Simulation summary

optB88-vdW//rev-vdW-DF2 predicts that the reaction H2* → 2 H* on Ru(0001) precovered with 1.3 cymene per nm² (1.59 nm² cell, cymene: p-cymene) (remark: the same calculation in rev-vdW-DF2 missed its lab check on clean surfaces' barriers; the clean surface's cell may differ in width; the top lies below the separated reactants or products) has an energy of the transition state less that on the clean surface, both relative to the gas of 0.02 eV.
rev-vdW-DF2 gives the reaction MoOCl4* → MoOCl3* + Cl* on Mo(110) precovered with 7.1 CH3 per nm² (1.12 nm² cell) (remark: this method missed its lab check on clean surfaces' barriers; the barrier may be too high, as the path starts above the reactants' lowest state; the layer rearranges into a higher form than its reference, and a lower one may exist; the clean surface's value is doubtful) an energy of the transition state less that on the clean surface, both relative to the gas of 3.83 eV.
optB88-vdW//rev-vdW-DF2 gives the reaction Rh(C2H4)2(Cp)* → Rh(C2H4)2* + (Cp)* on Rh(111) precovered with 12.7 H per nm² (periodic surface cell of 1.57 square nanometres) (remark: the same calculation in rev-vdW-DF2 missed its lab check on clean surfaces' barriers; the clean surface's value is doubtful; DFT didn't follow the whole path; the saddle is mainly another motion than the bond's breaking) an energy of the transition state less that on the clean surface, both relative to the gas of 0.27 eV.